Calculated properties

Hf₂Ga₃ in No. 43, r2SCAN structure, axes c < a < b by r2SCAN + SOC + Boltzmann transport with a constant relaxation time (remark: the same calculation in r2SCAN missed its lab check on Hall coefficients for a constant mean free path) => ordinary R_H at 295 K (H ∥ a, low-field limit, negative if electron-like) 2.42 ×10⁻¹⁰ m³/C, ordinary R_H at 295 K (H ∥ b, low-field limit, negative if electron-like) 0.495 ×10⁻¹⁰ m³/C, ordinary weak-field Hall coefficient at 295 K with the field along the c axis (negative for electron-like carriers) 5.69 ×10⁻¹⁰ m³/C, direction-averaged ordinary low-field Hall coefficient R_H at 295 K (negative for electrons) 2.87 ×10⁻¹⁰ m³/C
LaRu2Si2 in I4/mmm, r2SCAN structure by HSE06 + Boltzmann transport with a constant relaxation time (remark: the same calculation in r2SCAN missed its lab check on Hall coefficients for a constant mean free path; so anisotropic that a polycrystal's value can lie far from the mean) => ordinary R_H at 295 K (H ∥ a, low-field limit, negative if electron-like) 4.00 ×10⁻¹⁰ m³/C, ordinary weak-field Hall coefficient at 295 K with the field along the c axis (negative for electron-like carriers) 3.80 ×10⁻¹⁰ m³/C, direction-averaged ordinary low-field Hall coefficient R_H at 295 K (negative for electrons) 3.94 ×10⁻¹⁰ m³/C
Hf₂CuSb₃ in No. 115, r2SCAN structure by LAK + Boltzmann transport with a constant relaxation time (remark: the same calculation in r2SCAN missed its lab check on Hall coefficients for a constant mean free path; a component's sign depends on the scattering that is assumed; so anisotropic that a polycrystal's value can lie far from the mean) => ordinary R_H at 295 K (H ∥ a, low-field limit, negative if electron-like) 2.26 ×10⁻¹⁰ m³/C, ordinary weak-field Hall coefficient at 295 K with the field along the c axis (negative for electron-like carriers) 1.75 ×10⁻¹⁰ m³/C, direction-averaged ordinary low-field Hall coefficient R_H at 295 K (negative for electrons) 2.09 ×10⁻¹⁰ m³/C
SnTa₃S₆ in No. 193, r2SCAN structure by HSE06 + Boltzmann transport with a constant relaxation time (remark: the same calculation in r2SCAN missed its lab check on Hall coefficients for a constant mean free path; so anisotropic that a polycrystal's value can lie far from the mean) => ordinary R_H at 295 K (H ∥ a, low-field limit, negative if electron-like) 6.63 ×10⁻¹⁰ m³/C, ordinary weak-field Hall coefficient at 295 K with the field along the c axis (negative for electron-like carriers) 14.3 ×10⁻¹⁰ m³/C, direction-averaged ordinary low-field Hall coefficient R_H at 295 K (negative for electrons) 9.19 ×10⁻¹⁰ m³/C